| Compound | System | Theory | Shortest bond from adsorbate O to surface Al [Å] | Shortest bond from adsorbate O to surface Co [Å] |
|---|---|---|---|---|
| atomic O adsorbed on Al/Co-terminated CoAl(110) precovered with 6.6 O per nm² | supercell area of 0.91 nm² | rev-vdW-DF2 | 1.80 | 1.93 |